Simulation summary

When the (100) monoclinic Co2La2Mg surface in C2/m, no. 12 (8.7 Å film) is calculated with DFT (PBEsol), the calculated bandgap energy is 0.00 eV.

When the (100) orthorhombic CSi2Sn surface in Fmm2, no. 42 (5.5 Å film) is calculated with vdW-DF2, the ionization potential is 5.04 eV.